We ran PET-MAD-S 1.6 (machine-learned potential) on the point defect In_Al (site 1 of 3) in monoclinic Ga₅Al₃As₇Sb [Pm] (1 in 6) and found that its substitution energy E_sub is 0.60 eV. We ran PBEsol on the point defect Fe_Ti in trigonal HfTiInN [P3̄m1] (1 in 8) and found that its substitution energy E_sub is 2.62 eV.